Computed values

| formula | space group | system | method | remark | result |
|---|---|---|---|---|---|
| rhombohedral LuLiH2F2 | R3m | 8 GPa | PBE0@PBE | - | calculated Eg (direct) 5.937 eV |
| orthorhombic BaPbTi2O6 | Pmm2 | +1% [001] uniaxial strain | PBEsol | doubtful | orientationally averaged effective hole mass (harmonic average) 0.886 m_e |